amorphous HfO2 surface bearing 6.7 OH groups per nm², reaction O-H* + MoO2Cl2 → O-MoO2Cl* + HCl at a full inhibitor layer of acetylacetone (enol) (bound by Hacac + OH* → C5H7O2* + H2O; 3.3 per nm²), less one molecule per cell,, 1.19 nm² cell, gas at 10 Pa
functional: transition-state theory on HSE06-D3(BJ)//r2SCAN+rVV10
remark: not checked against measurements; from a constrained structure, not a true saddle; one patch of a glass that a learned potential made; the products lie above the transition state; with estimated vibrations
log10 of the site-normalised net rate (s⁻¹) at 250 °C, parallel reactions not considered: 4.2
log10 of the site-normalised net rate (s⁻¹) at 400 °C, parallel reactions not considered: 4.2
log10 of the site-normalised net rate (s⁻¹) at 550 °C, parallel reactions not considered: 4.1

gaseous ZnEt2(SMe2), name: (dimethyl sulfide)diethylzinc
functional: PBE0-D3(BJ)//ωB97X-D3(BJ)
remark: not checked against measurements; more diffuse functions might bind the anion more; the ion is at best metastable
VDE (anion optimizes to a loose complex of fragments): 0.24 eV

CH2CHCHCH2 adlayer on the Ru(10-15) surface, 1.35 nm² cell
functional: rev-vdW-DF2
remark: at best metastable in rev-vdW-DF2; a forced packing, past saturation
work function at a coverage of 5.2 per nm²: 3.79 eV
mean Bader charge per adsorbate at 5.2 per nm²: -0.45 e

O vacancy next to 2 substitutional N on 2 neighboring O sites, near the interface of amorphous Al2O3 on amorphous InGaZnO4, 1.2 Å into the amorphous Al2O3 from interface 1
functional: HSE06
remark: one site in one model; a metastable level; includes a wider rearrangement of the stack; this method missed its lab check
E_t − E_v (+1/0), a-InGaZnO4: 1.48 eV

θ-Al2O3 in C2/m, monoclinic, oxygen vacancy complexed with an aluminum vacancy, charge +2, spin 3/2, on the Al site with 4 O at a mean 1.77 Å and the O site with 3 Al at a mean 1.83 Å, about Cs symmetry, nucleus: O with 3 Al at 1.80 to 1.94 Å, 2.98 Å from the atom with the most spin, mean of 2 alike
functional: HSE06
remark: the ground state is unsure
isotropic ¹⁷O HFCC: -14.0 MHz
¹⁷O axial hyperfine parameter b with A∥ = a + 2b: -27.4 MHz
C_Q(¹⁷O): -7.18 MHz
quadrupolar asymmetry parameter η_Q: 0.40
net unpaired spin inside the atomic Voronoi polyhedron: 0.502 electrons
s-orbital spin population in the atom's PAW sphere: 0.009 electrons

rutile TiO2 with 1 Zr for Ti in 8 formula units, (001) film at -2% biaxial strain, space group C2/m
functional: r2SCAN+rVV10
remark: not checked against measurements
effective coordination number of Zr: 6
largest zirconium shift from the ideal position: 0.00 angstrom
largest oxygen shift from the ideal position: 0.13 angstrom

bare Mo(110) surface, MoO2Cl2 adsorbed on a full inhibitor layer of trimethoxy(propyl)silane (bound by Si(nPr)(OMe)3 → SiC5H13O2* + CH2O* + ½ H2; 2.0 per nm²), less one molecule per cell,, 1.54 nm² cell
functional: transition-state theory on optB88-vdW//r2SCAN+rVV10
remark: not checked against measurements; with estimated vibrations
Arrhenius activation energy of molecular desorption at 400 °C: 4.85 eV
250 °C rate constant for desorption as the intact molecule, as log10(k/s⁻¹): -28.6
400 °C rate constant for desorption as the intact molecule, as log10(k/s⁻¹): -18.2
550 °C rate constant for desorption as the intact molecule, as log10(k/s⁻¹): -11.6

EtCOOH adsorbed on bare cubic TaN(100), distorted, coverage 0.65 per nm², intact
functional: r2SCAN+rVV10
remark: this method missed its lab check; the thin slab distorts; the surface is metastable, as it has a lower form; at best metastable, as a reacted form is lower in r2SCAN+rVV10
adsorption energy E_ads (negative = exothermic): -2.15 eV

gas-phase ion-pair dissociation e⁻ + PbCl2 → PbCl⁺ + Cl⁻ + e⁻
functional: r2SCAN-D4//ωB97X-D3(BJ)
remark: not checked against measurements
thermochemical threshold at 0 K: 7.36 eV

Si-I, substitutional iridium atom
functional: G0W0@r2SCAN + r2SCAN relaxation energies
remark: not converged with the cell's size; spin-orbit coupling matters here, and is left out; less sure for a partly filled d or f shell; a charge may not be stable; not checked against measurements
acceptor ionization energy (1-/0): 1.15 eV
lab value: Si (Fd-3m): defect level below the conduction band 0.24 eV (for Ir, acceptor, substitutional, DLTS)

LiF surface with (100) orientation, reaction Li* + F* + CH3OH(g) → Li vacancy + Li(OCH3)(g) + HF(g) at a top Li atom (originally bonded to 5 F), 1.18 nm² cell
functional: HSE06-D3(BJ)//r2SCAN+rVV10
remark: r2SCAN+rVV10 missed its lab check on which materials etch
total reaction energy per atom removed: 4.93 eV

CCHCHCHCHC* + O* → CCHCHCCHC* + OH* on Rh(111)
functional: harmonic transition-state theory on optB88-vdW//rev-vdW-DF2
remark: the same calculation in rev-vdW-DF2 missed its lab check on barriers
log₁₀(k_1/s⁻¹), forward step, per site with θ = 1 for each adsorbed reactant, T = 200 °C: 0.6
log₁₀(k_1/s⁻¹), forward step, per site with θ = 1 for each adsorbed reactant, T = 300 °C: 2.9
log₁₀(k_1/s⁻¹), forward step, per site with θ = 1 for each adsorbed reactant, T = 400 °C: 4.5
base-10 logarithm of the per-site reverse rate constant in s⁻¹ at 300 °C and unit coverages: 6.5

F on O's site in amorphous In-Zn oxide (In:Zn = 1:5), at an O site originally bonded to Zn at 2.02 Å, Zn at 2.04 Å, Zn at 2.05 Å, In at 2.30 Å, Fermi level at the conduction band minimum, against ½F2 and ½O2
functional: DD-PBE0
remark: a learned potential made the glass; not checked against measurements; one site in one model
defect formation energy, q = +1: -0.71 eV

abstraction reaction CoCl2 + CH3 → CoCl + CH3Cl in the gas phase
functional: ωB97M-V//ωB97X-D3(BJ)
remark: this method missed its lab check on transition metals' reaction enthalpies
enthalpy of reaction at 298 K: 36.4 kJ/mol
free enthalpy of reaction Δ_rG at 100 °C and 1 bar: 37.2 kJ/mol
free enthalpy of reaction Δ_rG at 200 °C and 1 bar: 37.3 kJ/mol
free enthalpy of reaction Δ_rG at 300 °C and 1 bar: 37.7 kJ/mol
free enthalpy of reaction Δ_rG at 400 °C and 1 bar: 38.2 kJ/mol

amorphous Si40O70 (SiOₓ, x = 1.75), one Ar atom
functional: transition-state theory on PBE0-D3(BJ) on r2SCAN+rVV10 geometries
remark: not checked against measurements; the glass is a bond-switching model; uncertain by an order of magnitude or more; a real film may be far more permeable
log10 P (P in mol m⁻¹ s⁻¹ Pa⁻¹, dilute gas, 200 °C, median of 5 cells): -27.9
log10 P (P in mol m⁻¹ s⁻¹ Pa⁻¹, dilute gas, 400 °C, median of 5 cells): -23.8
log10 P (P in mol m⁻¹ s⁻¹ Pa⁻¹, dilute gas, 900 °C, median of 5 cells): -19.6

gas-phase reaction Ni(dmap)2 → NiH(dmap) + CH3N(CH3)CH2C(CH3)O, dmap: 1-dimethylamino-2-propoxide
functional: PBE0-D3(BJ)//ωB97M-V
remark: the same calculation in ωB97M-V missed its lab check on main-group barriers; the saddle lies below the separated products; a ground state's spin is unsure; the products need a change of spin
enthalpy of activation at 298 K for a single step: 153.1 kJ/mol

reaction [TaO(OH)3(H2O)2] + CH2O2 ⇌ [Ta(CHO2)(OH)4(H2O)] + H2O in aqueous solution, ligand, in any protonation state: formate
functional: LC-ωPBE-D3(BJ)/SMD//B3LYP-D4 with no outer waters
remark: not checked against measurements, and ωB97M-V/SMD's mean absolute error on binding constants is 8.1 log units
log_10 K (25 °C): 5.5

gaseous SbCl4, name: antimony tetrachloride
functional: ωB97M-V without VV10//ωB97X-D3(BJ)
permanent dipole moment: 0.59 D

ScIr3B4 in P6_3/m, hexagonal, r2SCAN structure
functional: r2SCAN + SOC
ρλ along the a axis at constant λ: 81.6 ×10⁻¹⁶ Ω m²
ρλ along the c axis at constant λ: 51.9 ×10⁻¹⁶ Ω m²
resistivity-mean free path product ρλ in the constant-λ approximation (from the orientationally averaged conductivity): 68.5 ×10⁻¹⁶ Ω m²

the product complex of the gas-phase ligand exchange Rh(CH2CHCH2)3 + Si2H6 → RhH(CH2CHCH2)2 + CH2CHCH2SiH2SiH3, singlet
functional: ωB97X-D3(BJ)
r_Si–C (bond formed during the reaction): 1.89 angstrom
Si-C Mayer bond order (bond formed by the reaction): 1.03

gas-phase dissociation Rh(thd)(CO)2 → Rh(thd)(CO) + CO, thd: 2,2,6,6-tetramethyl-3,5-heptanedionato
functional: r2SCAN-D4//ωB97X-D3(BJ)
remark: not checked against measurements
bond cleavage energy at 0 K: 2.47 eV

an O vacancy with added 2 F near the interface of amorphous SiO2 on amorphous InGaZnO4 (model 2), 0.5 Å into the amorphous InGaZnO4 from interface 1
functional: HSE06
remark: one site in one model; includes a wider rearrangement of the stack; a lower structure may be missing; not checked against measurements
energy required to remove 2 F as free atoms, with E_F at the VBM of amorphous InGaZnO4: 4.90 eV
−ΔE for the capture of 2 free F atoms, E_F at midgap of a-InGaZnO4: 7.53 eV
total binding energy with respect to 2 isolated F atoms (positive = stable), Fermi level at the a-InGaZnO4 conduction band edge: 10.15 eV

gaseous MeOCH2CH2OMe, name: 1,2-dimethoxyethane
functional: ωB97M-V//ωB97X-D3(BJ)
O 2p contribution to the hole orbital after ionisation without geometry relaxation: 72 %
H 1s contribution to the hole orbital after ionisation without geometry relaxation: 20 %
C 2p contribution to the hole orbital after ionisation without geometry relaxation: 7 %
root-mean-square radius of the orbital emptied on vertical ionisation: 2.2 angstrom

non-crystalline Ga-Zn oxide of metal composition Ga:Zn = 1:1, O atom (bonded to 2 Ga and 1 Zn; 3.52 Å from the defect) at an O vacancy (charge 0; the missing O was bonded to 2 Ga and 1 Zn; nearest metals Ga at 1.4 Å, Zn at 1.8 Å, Ga at 2.1 Å, Ga at 3.3 Å and Zn at 3.3 Å)
functional: LAK on r2SCAN geometries
remark: such values missed their lab check; a learned potential made the glass
¹⁷O quadrupole coupling C_Q (eQV_zz/h): 4.67 MHz

Si2N2O in Cmc2_1, orthorhombic, oxygen vacancy complexed with an oxygen vacancy, charge -1, spin 1/2, about Cs symmetry, nucleus: Si with 1 O at 1.64 Å and 3 N at 1.72 to 1.73 Å, 3.07 Å from the atom with the most spin, mean of 2 alike
functional: r2SCAN on HSE06 geometries
remark: the isotropic part lacks core polarization
²⁹Si isotropic hyperfine coupling constant: -60.9 MHz
²⁹Si anisotropic hyperfine parameter b (with A∥ = a + 2b): -2.42 MHz

gas-phase dissociative ionization e⁻ + SiCl2(thf) → SiCl2⁺ + THF + 2 e⁻, thf: tetrahydrofuran
functional: PBE0-D3(BJ)//ωB97X-D3(BJ)
remark: not checked against measurements
thermochemical threshold at 0 K: 10.27 eV

NO(ads) on Al3Sc(111) with Al/Sc termination
functional: optB88-vdW//rev-vdW-DF2
remark: the same calculation in rev-vdW-DF2 missed its lab check
E_ads (negative if bound): -3.31 eV
ΔE_f (vs. NH3(g), H2O(g), H2(g)): 0.79 eV

surface reaction MoCl4_ads + H_ads → MoCl3_ads + HCl_ads on Si-terminated Mo3Si(110)
functional: optB88-vdW//rev-vdW-DF2
remark: the same calculation in rev-vdW-DF2 missed its lab check; the saddle is only one stage's, and another may be higher; DFT didn't follow the whole path
activation energy relative to the separately adsorbed reactants: 0.99 eV

hexagonal Pd2Si
functional: r2SCAN + SOC + Boltzmann transport
remark: the same calculation in r2SCAN missed its lab check; the phonons aren't converged
phonon-limited electrical resistivity along a at 295 K: 25.3 μΩ·cm
ρ_ph along the c axis at 295 K: 18.6 μΩ·cm
orientationally averaged phonon-limited resistivity at 295 K: 22.6 μΩ·cm

bulk t-PbTiO3 (P4mm), at -2% biaxial strain in its (001) plane
functional: LDA on r2SCAN+rVV10 geometries
remark: not checked against measurements
calculated electronic band gap: 1.67 eV

non-crystalline In-Ga oxide of metal composition In:Ga = 2:1, O atom (bonded to 1 In and 3 Ga; 3.98 Å from the defect) at an O vacancy (charge 0; the missing O was bonded to 2 In and 1 Ga; nearest metals In at 1.5 Å, In at 1.8 Å, Ga at 1.9 Å, Ga at 3.5 Å and In at 3.6 Å)
functional: r²SCAN
remark: not checked against measurements; a learned potential made the glass; with the core hole its sign may differ
initial-state O 1s core-level shift (CLS) from the mean O binding energy in the defect-free film: -0.14 eV
initial-state oxygen 1s core-electron binding energy minus that of the same atom without the defect: 0.00 eV

aqueous [Cr(HO2)(H2O)5]²⁺, octahedral, quartet, ligand bound by 1 O, protonated at O; ligand, in any protonation state: peroxide
functional: ωB97M-V/SMD//B3LYP-D4 with 12 explicit outer waters
intrinsic atomic orbital charge summed over the explicit outer waters: 0.78 e